Calculations on Sr2IrN2 [I4/mmm] with DFT-HSE06 yield a sizes of the largest moments within atomic spheres (Ir) of 0.28 μB.
With DFT-HSE06, we obtain for triclinic Pa5Sr5O18 [#2] a sizes of the largest moments within atomic spheres (O) of 0.30 μB and a sizes of the largest moments within atomic spheres (Pa) of 0.11 μB.